Computed values

Within r2SCAN+D3(BJ), MgCd3Sn2O6 (Pm) is found to have a calculated largest eigenvalue gap in the neighborhood of the Fermi level of 0.970 eV and a calculated gap between the highest occupied and lowest unoccupied levels of 0.970 eV.
Within hybrid DFT (HSE06), InGaAl3Sb5 (R3m) is found to have a ΔH_f of -0.3 eV atom⁻¹.
SnGe2SiS8 (P2) was studied in hybrid DFT (HSE06), where its G_H equals 14.49 GPa, its VRH Young's modulus equals 35.34 GPa, its isotropic Poisson ratio (VRH) equals 0.220, its longitudinal acoustic velocity (polycrystalline average) equals 3.667 km s⁻¹, its transverse wave speed c_T in a polycrystalline solid equals 2.198 km s⁻¹ and its elastic Debye temperature θ_D equals 246.6 K.
A nitrogen substitutional on boron in Mg2Rh5AlB2 (P4/mbm) (1 of 8 replaced) was studied in DFT (r2SCAN), where its unit cell dimension a equals 9.328 Å, its unit cell dimension c equals 2.903 Å, its mean dopant–neighbour distance over the 6 closest atoms equals 2.137 Å and its ΔV/V (per-atom volumes) equals -0.040 %.
Within MACE-MPA-0 (machine-learned potential), LiCd3Ti4Al4Ga4 (Fmm2) is found to have a G_H of 57.26 GPa, a VRH Young's modulus of 142.8 GPa, a highest Γ-point phonon frequency of the simulation cell of 407.1 1/cm, an energy relative to the composition-weighted average of CdTiAlGa and LiTiAlGa in their Pmm2 forms of 6.695 meV/atom, an isotropic Poisson ratio (VRH) of 0.247 and a longitudinal acoustic velocity (polycrystalline average) of 5.419 km s⁻¹.
Within DFT (PBEsol), Ti3Ni3GeSi2 (P-62m) is found to have a bulk elastic modulus of 182 GPa.
A lead substitutional on magnesium (5-fold site) in Mg5Si3 (I4/mcm) (1 of 40 replaced) was studied in hybrid DFT (HSE06), where its substitutional energy equals 0.9 eV.
A neutral selenium vacancy defect (site 4 of 6) in Cd5ZnSe6 (P1) (24-atom supercell, elemental reference states) was studied in DFT-LDA, where its formation energy equals 2.8 eV.
Within DFT (r2SCAN), a neutral chromium vacancy defect (next to 4 Cr and 4 V) in VCr3 (Cmcm) (32-atom simulation cell) is found to have a density of states N(E) averaged over approximately E_F ± 0.4 eV of 0.702 states/eV per atom.
Within DFT (r2SCAN), a tin substitutional on titanium in a sheet of TiZrTaSe6 (1 of 4 replaced) is found to have a calculated largest eigenvalue gap in the neighborhood of the Fermi level of 0.227 eV and a calculated gap between the highest occupied and lowest unoccupied levels of 0.000 eV.
A neutral cadmium vacancy defect in CdHg2ZnTe4 (P-42m) (32-atom simulation cell) was studied in DFT (r2SCAN), where its average outward breathing displacement of the defect's nearest neighbours equals -0.256 Å and its maximum host-atom displacement Δr_max equals 0.264 Å.
Within MACE-MPA-0 (machine-learned potential), AgAuCdO4 (P-1) is found to have a bulk elastic modulus of 94 GPa.